r²SCAN gives an O atom (bonded to 2 In, 1 Ga and 1 Zn; 3.88 Å from the defect) at interstitial H (charge +1; as a hydroxyl; nearest metals In at 2.4 Å, In at 2.6 Å, Ga at 2.9 Å, Ga at 3.0 Å and Zn at 3.2 Å) in InGaZnO4 in a low-density amorphous state at 5.24 g/cm³ (remark: such values missed their lab check; a learned potential made the glass) a C_Q (e²qQ/h) of ¹⁷O of -2.07 MHz and a η (EFG) of 0.19.